Computed values

Compound, Space group, Case, Functional, Result
ordered In0.2Al0.8N, R-3m, under biaxial strain of +0.8% in the (0001) plane, PET-OMat-S+D3(BJ) (machine-learned potential), strain energy E_s 2.428 meV atom⁻¹; average in-plane stress (tensile positive) 5.029 GPa
shirokshinite (K0.5Na0.5MgSi2O5F), -, -1.5% [100] uniaxial strain, r2SCAN, "strain energy E_s 1.843 meV atom⁻¹; uniaxial stress (+ tensile, − compressive) -3.255 GPa"
wurtzite indium arsenide, P6_3mc, -1.6% [0001] uniaxial strain, PBEsol, "strain energy E_s 2.140 meV atom⁻¹; uniaxial stress (+ tensile, − compressive) -1.497 GPa"
MgCd4Se5, R3m, -2.4% biaxial strain in the (0001) plane, r²SCAN+D3(BJ)-ATM, strain energy E_s 8.874 meV atom⁻¹; average in-plane stress (tensile positive) -2.141 GPa
Na3MoO3F3, R3, -4.5% biaxial strain in the (0001) plane, r2SCAN, strain energy E_s 18.45 meV atom⁻¹; average in-plane stress (tensile positive) -5.169 GPa
NaHf2N3, P-3m1, under biaxial strain of +0.5% in the (0001) plane, BLYP, strain energy E_s 0.729 meV atom⁻¹; average in-plane stress (tensile positive) 2.209 GPa
ordered AlP0.5As0.25Sb0.25, Amm2, under biaxial strain of +1.5% in the (001) plane, PBEsol, strain energy E_s 3.366 meV atom⁻¹; average in-plane stress (tensile positive) 1.547 GPa
Ta2Co, I4/mcm, "under biaxial strain of +2% in the (110) plane, other dimensions fixed", PBEsol, strain energy E_s 19.09 meV atom⁻¹; average in-plane stress (tensile positive) 9.576 GPa
ordered Si0.5Ge0.5, P6_3mc, "under biaxial strain of +1% in the (10-10) plane, other dimensions fixed", r2SCAN, strain energy E_s 2.805 meV atom⁻¹; average in-plane stress (tensile positive) 2.066 GPa
davemaoite (calcium metasilicate), Pm-3m, "uniaxial ε_[001] = +2%, ε_⊥ = 0", rigid-ion Morse (force field), "strain energy E_s 3.428 meV atom⁻¹; uniaxial stress (+ tensile, − compressive) 5.517 GPa"
chalcopyrite CuTlTe2, -, under biaxial strain of -0.5% in the (001) plane, HSE06, strain energy E_s 0.265 meV atom⁻¹; average in-plane stress (tensile positive) -0.270 GPa
ordered MgS0.2Se0.2Te0.6, R3m, "uniaxial ε_[0001] = +1.6%, ε_⊥ = 0", LDA, "strain energy E_s 1.749 meV atom⁻¹; uniaxial stress (+ tensile, − compressive) 1.216 GPa"
MoNi, Pmma, shear strain of +4.5% between the [001] and [100] directions, PET-MAD-S 1.6 (machine-learned potential), strain energy E_s 8.471 meV atom⁻¹; shearing stress (τ) 4.705 GPa
Cu2ZnSnS4, I-42m, +3% uniaxial strain along [100], PET-OMat-S (machine-learned potential), "strain energy E_s 2.840 meV atom⁻¹; uniaxial stress (+ tensile, − compressive) 1.523 GPa"
Sr3Sc2O6, I4/mmm, under biaxial strain of -1.2% in the (001) plane, PBEsol, strain energy E_s 3.210 meV atom⁻¹; average in-plane stress (tensile positive) -2.947 GPa
GaAlNP, P3m1, "uniaxial ε_[11-20] = -2.25%, ε_⊥ = 0", SevenNet-l3i5 (machine-learned potential), "strain energy E_s 3.530 meV atom⁻¹; uniaxial stress (+ tensile, − compressive) -3.259 GPa"
3R β-CuCNS, -, +2% [11-20] uniaxial strain, PBEsol, "strain energy E_s 0.821 meV atom⁻¹; uniaxial stress (+ tensile, − compressive) 0.787 GPa"
AgCuGa2O4, P-6m2, under biaxial strain of -2.4% in the (0001) plane, PBEsol, strain energy E_s 12.86 meV atom⁻¹; average in-plane stress (tensile positive) -7.885 GPa
TiFeNiAl, F-43m, "+4.5% biaxial strain in the (001) plane, other dimensions held", PET-OMat-S (machine-learned potential), strain energy E_s 50.31 meV atom⁻¹; average in-plane stress (tensile positive) 13.13 GPa
cadmium selenide (CdSe), P4_2/mnm, shear strain of +1.2% between the [110] and [001] directions, PBEsol, strain energy E_s 0.149 meV atom⁻¹; shearing stress (τ) 0.135 GPa
ordered In0.2Al0.8P0.6As0.4, Imm2, under biaxial strain of -3.6% in the (001) plane, GFN1-xTB (tight binding), strain energy E_s 17.42 meV atom⁻¹; average in-plane stress (tensile positive) -3.657 GPa
Ba4P2O, Cmce, -1% biaxial strain in the (001) plane, PBEsol, strain energy E_s 1.130 meV atom⁻¹; average in-plane stress (tensile positive) -0.595 GPa
K2ZnGeCl6, R3, under biaxial strain of -1.5% in the (10-10) plane, PET-OMAD-S (machine-learned potential), strain energy E_s 0.383 meV atom⁻¹; average in-plane stress (tensile positive) -0.116 GPa
ordered Mg0.5Zn0.5S0.5Se0.5, R3m, "under biaxial strain of -2.4% in the (10-10) plane, other dimensions fixed", r2SCAN, strain energy E_s 12.63 meV atom⁻¹; average in-plane stress (tensile positive) -3.798 GPa
rhombohedral perovskite BiAlO3, -, under biaxial strain of +1.6% in the (11-20) plane, r2SCAN, strain energy E_s 4.672 meV atom⁻¹; average in-plane stress (tensile positive) 4.071 GPa
1T-platinum disulfide, P-3m1, under biaxial strain of +3% in the (10-10) plane, r²SCAN+D3(BJ), strain energy E_s 11.71 meV atom⁻¹; average in-plane stress (tensile positive) 3.264 GPa
Ag2GeS3, Cc, -1% biaxial strain in the (010) plane, PET-OMAD-S (machine-learned potential), strain energy E_s 1.197 meV atom⁻¹; average in-plane stress (tensile positive) -0.871 GPa
ordered In0.6Al0.4As0.6Sb0.4, R3m, under biaxial strain of +1.5% in the (10-10) plane, HSE06, strain energy E_s 4.587 meV atom⁻¹; average in-plane stress (tensile positive) 1.557 GPa
rock salt cesium fluoride, -, -0.8% [001] uniaxial strain, LDA, "strain energy E_s 0.326 meV atom⁻¹; uniaxial stress (+ tensile, − compressive) -0.574 GPa"
Ga4B2As3Sb3, P3m1, "under biaxial strain of +1.5% in the (0001) plane, other dimensions fixed", PBEsol+D3(BJ), strain energy E_s 4.541 meV atom⁻¹; average in-plane stress (tensile positive) 2.254 GPa
Ta2Co3Cu, R-3m, +2.25% shear strain between [0001] and [1-100], EAM (force field), strain energy E_s 1.323 meV atom⁻¹; shearing stress (τ) 1.443 GPa
In3Ga4P6As, R3m, under biaxial strain of -1.5% in the (0001) plane, r2SCAN, strain energy E_s 5.446 meV atom⁻¹; average in-plane stress (tensile positive) -2.596 GPa